First-principles data

Q: What does ωB97M-V//r2SCAN+rVV10 give for the etch step (*Si)3SiH + CF2(g) → (*Si)2SiH-CF2-*Si (CF2 inserting into the Si-Si back bond) on Si(111), with one H on each top Si atom (1.15 nm² cell) (remark: r2SCAN+rVV10 missed its lab check on barriers)?
A: The barrier height measured from the adsorbed state is 0.95 eV, the apparent activation barrier relative to the separated reactants is 0.82 eV, the reverse barrier is 1.96 eV and the largest cumulative energy rise between any state and a later one on the reaction pathway is 0.95 eV.

Task: estimate the HSE06 on r2SCAN geometries result for an In atom (bonded to 7 O; to 6 O without the defect; 2.53 Å from the defect) at interstitial H (charge -1; as a hydroxyl; nearest metals Ga at 2.5 Å, Ga at 2.5 Å, Ga at 2.5 Å, In at 2.5 Å and Ga at 3.1 Å) in amorphous indium-gallium oxide (1:1 In:Ga) (remark: such values missed their lab check, which had only other elements; a learned potential made the glass; metals trap two of the electrons, and in HSE06 such forms are almost never as stable as charge +1; includes a lasting rearrangement of the glass).
Answer: ¹¹⁵In quadrupolar coupling constant C_Q 334 MHz

Task: estimate the r²SCAN result for an O atom (bonded to 1 In and 2 Zn; 2.59 Å from the defect) at interstitial H (charge -1; as H on metal; nearest metals In at 1.8 Å, Zn at 2.1 Å, In at 2.8 Å, Ga at 3.1 Å and Zn at 3.3 Å) in a-InGaZnO4 cooled at a rate of 270 × 10¹² K/s (remark: such values missed their lab check; a learned potential made the glass; usually not the lowest form at this charge; includes a lasting rearrangement of the glass).
Answer: ¹⁷O quadrupole coupling constant (C_Q) 5.07 MHz and η (EFG) 0.64

Q: What does ωB97M-V//ωB97X-D3(BJ) (ωB97X-V for some structures) give for the product complex of the gas-phase ligand exchange MoOF4 + AlH3 → MoH(O)F3 + AlH2F (singlet) (remark: not checked against measurements)?
A: The ΔH_298 with respect to the isolated reactants is -243.4 kJ/mol.

Q: What does r2SCAN+rVV10 give for Ir adatom on a free-standing InSe monolayer containing a single top-layer Se vacancy (saddle-point geometry for through-sheet diffusion)?
A: The sheet distortion energy (E_dist) is 1.33 eV.

Task: estimate the optB88-vdW//rev-vdW-DF2 result for the reaction Ru(CH3C(O)CHC(CH2)O)(acac)2* → Ru(acac)2* + CH3C(O)CHC(CH2)O* on Ru(0001) precovered with 15.7 Si per nm² (1.59 nm² cell, acac: acetylacetonate) (remark: the same calculation in rev-vdW-DF2 missed its lab check on clean surfaces' barriers; the search may have missed a lower arrangement of the layer).
Answer: forward activation barrier from the adsorbed reactant 0.41 eV and reverse reaction barrier with respect to separately adsorbed products 2.57 eV

Q: What does CCSD(T)//ωB97X-D3(BJ) give for the gas-phase dissociation BBr3(CO) → BBr2(CO) + Br (remark: not checked against measurements)?
A: The BDE at 0 K is 2.79 eV.

Task: estimate the PBEsol result for Ca-doped Sr3Ti2O7 (Ruddlesden-Popper phase, 4 Sr replaced per 2 formula units) (lowest arrangement found, stress-free, space group Cmc21, the ideal Ruddlesden-Popper cell's axes a ≤ b, single domain at 0 K and fixed strain) (remark: the same calculation in r2SCAN+rVV10 missed its lab check; the cell is polar, so this may be a frozen ferroelectric's response).
Answer: Tr(ε_static)/3 64.2, a-axis static dielectric constant 81.8, b-axis static dielectric constant 81.8 and static dielectric constant along c 29.0